Simulation summary

Compound, Case, Functional, Electron affinity χ [eV]
Ga2Cs2As2O, "slab cut parallel to the (110) plane, ≈8-Å-thick layer, indices in the ordered crystal's lattice basis", TASK, 0.36